DFT results

Formula	Space group	System	Functional	Remark	Heat of formation [eV per atom]
BiSbSeTe2	-	sheet	PET-OMAD-S (machine-learned potential)	-	-0.2
IrRhAl2	P4/mmm	-	DFT (PBE)	-	-1.0
Cs3HI2	P4/mmm	-	PBE+D3(BJ)	-	-1.2
KLaHf2O6	Pmm2	-	RPBE	doubtful: it includes the strain energy of another functional's geometry	-3.0
KScRu2O6	Amm2	-	DFT (PBE)	-	-1.5
In4SeS3	P-3m1	P-3m1 order with 0% unlike pairs	MACE-MPA-0+D3(BJ) (machine-learned potential)	-	-0.6
TlBiOSe	C2/m	-	DFT (PBE)	-	-0.6
Sr2HfZrO6	P4/mmm	-	DFT (LDA)	doubtful: it includes the strain energy of another functional's geometry	-3.8
LiCaSn	P-6m2	-	DFT (PBEsol)	-	-0.6
Si8C3Ge5	Pm	-	DFT (PBEsol)	-	0.5
RbBi2	Fd-3m	-	DFT (PBEsol)	-	-0.3
CuWSe4	P-1	-	DFT (r2SCAN)	-	-0.2